Computed values

| Compound | Symmetry | Theory | Result |
|---|---|---|---|
| InPt<sub>6</sub>Ni<sub>5</sub> | #10 | r2SCAN meta-GGA | ρλ along the worst axis 13.8 ×10⁻¹⁶ Ω m²; spin polarization of the current 64 % |
| CrVNb<sub>6</sub> | #139 | r2SCAN meta-GGA | ρλ along the worst axis 12.4 ×10⁻¹⁶ Ω m²; spin polarization of the current 9 % |
| V<sub>3</sub>Se<sub>4</sub> | #12 | r2SCAN meta-GGA | ρλ along the worst axis 556 ×10⁻¹⁶ Ω m² |
| Ga<sub>2</sub>AuPdCa | #119 | r2SCAN meta-GGA | ρλ along the worst axis 13.6 ×10⁻¹⁶ Ω m² |